DFT results

We ran r2SCAN meta-GGA on an In atom (bonded to 5 O at 2.05 to 2.27 Å) in amorphous In-Ga-O with In:Ga = 1:2 (non-defective cell, melt-quench realization 2) (remark: such values missed their lab check, which had only other elements; a learned potential made the glass) and found that its ¹¹⁵In NQCC (C_Q) is -306 MHz and its EFG asymmetry parameter η is 0.06.

When an In atom (bonded to 4 O at 2.04 to 2.15 Å) in amorphous In-Ga-Zn-O (In:Ga:Zn = 4:2:3) (non-defective cell, melt-quench realization 4) is calculated with LAK on r2SCAN geometries (remark: such values missed their lab check, which had only other elements; a learned potential made the glass), the ¹¹⁵In NQCC (C_Q) is -210 MHz.

When an In atom (bonded to 6 O; 3.82 Å from the defect) at an O vacancy holding one H (charge +1; as H on metal; the missing O was bonded to 3 In; nearest metals In at 2.1 Å, In at 2.3 Å, In at 3.1 Å, In at 3.7 Å and In at 3.9 Å) in amorphous In2O3 is calculated with r2SCAN meta-GGA (remark: such values missed their lab check, which had only other elements; a learned potential made the glass; includes a lasting rearrangement of the glass), the ¹¹⁵In NQCC (C_Q) is -165 MHz and the EFG asymmetry parameter η is 0.71.

We ran LAK on r2SCAN geometries on an In atom (bonded to 6 O at 2.08 to 2.54 Å) in amorphous In-Ga-Zn-O (In:Ga:Zn = 3:1:2) (non-defective cell, melt-quench realization 7) (remark: such values missed their lab check, which had only other elements; a learned potential made the glass) and found that its ¹¹⁵In NQCC (C_Q) is -147 MHz.

We ran r2SCAN with semicore states on an In atom (bonded to 6 O at 2.09 to 2.44 Å) in amorphous In-Ga-Zn-O (In:Ga:Zn = 5:1:6) (non-defective cell, melt-quench realization 3) (remark: such values missed their lab check, which had only other elements; a learned potential made the glass; the sign means little, as η is near 1) and found that its ¹¹⁵In NQCC (C_Q) is 291 MHz.

We ran HSE06 on r2SCAN geometries on an In atom (bonded to 6 O; 2.74 Å from the defect) at an O vacancy holding two H (charge +2; as one H on metal and a hydroxyl; the missing O was bonded to 2 In and 2 Zn; nearest metals In at 2.0 Å, Zn at 2.1 Å, In at 2.7 Å, Zn at 3.3 Å and Zn at 3.4 Å) in amorphous In-Zn-O with In:Zn = 2:1 (remark: such values missed their lab check, which had only other elements; a learned potential made the glass; the sign means little, as η is near 1) and found that its ¹¹⁵In NQCC (C_Q) is -177 MHz.

When an In atom (bonded to 5 O; 2.97 Å from the defect) at interstitial H (charge -1; as H on metal; nearest metals Zn at 1.7 Å, Zn at 1.7 Å, In at 2.7 Å, In at 3.0 Å and Zn at 3.0 Å) in amorphous In-Zn oxide (In:Zn = 1:5) is calculated with r2SCAN meta-GGA (remark: such values missed their lab check, which had only other elements; a learned potential made the glass; usually not the lowest form at this charge), the ¹¹⁵In NQCC (C_Q) is 248 MHz and the EFG asymmetry parameter η is 0.60.

We ran r2SCAN meta-GGA on an In atom (bonded to 5 O; 2.36 Å from the defect) at an O vacancy (charge 0; the missing O was bonded to 4 In; nearest metals In at 1.9 Å, In at 2.1 Å, In at 2.2 Å, In at 2.4 Å and Zn at 3.5 Å) in amorphous In-Zn-O with In:Zn = 1:1 (remark: such values missed their lab check, which had only other elements; a learned potential made the glass; it may ionize in a larger cell) and found that its ¹¹⁵In NQCC (C_Q) is 159 MHz and its EFG asymmetry parameter η is 0.50.